Simulation summary

Bi5HgSr8 (space group I-4) by LDA => compression modulus 33 GPa
Ti4NiSi4 (space group Pnma) by r2SCAN => compression modulus 166 GPa
Zr2ScN3 (space group P-3m1) by r2SCAN+rVV10 => compression modulus 250 GPa
ordered Ba0.875Ca0.125CrF5 (space group P1) by r2SCAN+U => compression modulus 40 GPa
ZrUN2 (space group R-3m) by r2SCAN => compression modulus 230 GPa
Ti6CN (space group P-31c) by r2SCAN => compression modulus 159 GPa
MgYO (space group Cmce) by r2SCAN => compression modulus 59 GPa
Cu12IrO4(PO4)3 (space group P1) by r2SCAN => compression modulus 82 GPa
Fe2Be (space group I4/mmm) by r2SCAN => compression modulus 154 GPa
L10 CoPt (space group P4/mmm) by r2SCAN+rVV10 => compression modulus 240 GPa
CoSi3P3 (space group P2_1) by r2SCAN => compression modulus 127 GPa
BaAgIn2Sn (space group I4mm) by r2SCAN => compression modulus 46 GPa
Nb2OF8 (space group P2/c) by r2SCAN => compression modulus 10 GPa
Bi2S3O12 (space group C2/c) by r2SCAN+rVV10 => compression modulus 51 GPa
K2SiAs2 (space group Ibam) by r2SCAN => compression modulus 24 GPa
Au9Sn (space group C2/m) by r2SCAN => compression modulus 136 GPa
Hf15CuGe16 (space group Cm) by PBEsol => compression modulus 131 GPa
Au3BaLi2 (space group P6/mmm) by r2SCAN+rVV10 => compression modulus 54 GPa
GaSmTe2 (space group P2_1/m) by r2SCAN+rVV10 => compression modulus 56 GPa
WTaSi (space group Pnma) by r2SCAN => compression modulus 253 GPa
Hf4ZnGa10Al (space group P4mm) by r2SCAN+rVV10 => compression modulus 115 GPa
SrCu2Ga3 (space group Cmcm) by r2SCAN+rVV10 => compression modulus 82 GPa
W8Cu3Bi4RbO32 (space group P-1) by r2SCAN => compression modulus 75 GPa
NiYSi3 (space group Cmmm) by r2SCAN => compression modulus 128 GPa
15R-ZnS (space group R3m) by r2SCAN+rVV10 => compression modulus 81 GPa; vs measured: ZnS (sphalerite, F-43m): bulk modulus = 77.1 GPa (298 K, adiabatic)
Ni3ScSi2 (space group C2/m) by r2SCAN => compression modulus 168 GPa
In2Zn5S8 (space group I-4m2) by r2SCAN => compression modulus 59 GPa
ZrZn15Sn16Sb16P16 (space group P1) by r2SCAN+rVV10 => compression modulus 60 GPa
Pb4Sc10C3 (space group I4/mmm) by r2SCAN => compression modulus 91 GPa
MgLa2BaO5 (space group Immm) by r2SCAN => compression modulus 116 GPa
Ni7Mg24PbO32 (space group Pm-3m) by r2SCAN+U => compression modulus 170 GPa
Zn2GeSe4 (space group I-42m) by r2SCAN+rVV10 => compression modulus 44 GPa